Computed values

Au4In4Te7Se (space group Cm) was studied in HSE, where its average distance from Te to its 3 nearest neighbors equals 2.758 angstrom and its average distance from Se to its 3 nearest neighbors equals 2.596 angstrom.